Computed values

compound	symmetry	system	theory	remark	maximum zone-center phonon frequency (no LO-TO splitting) [cm^-1]
Si7C	Amm2, No. 38	-	DFT (r2SCAN)	without LO-TO splitting	628
Cs2MoF5	P4/mmm, No. 123	+0.75% biaxial strain in the (001) plane	PET-OMat-S (machine-learned potential)	not the ground state; without LO-TO splitting	503
CaPd2AsP3	Imm2	+2.4% biaxial strain in the (001) plane, other dimensions held	DFT (r2SCAN)	without LO-TO splitting	464
CsRbLiInH6	P3m1, No. 156	+0.8% biaxial strain in the (0001) plane	DFT-PBEsol	without LO-TO splitting	1324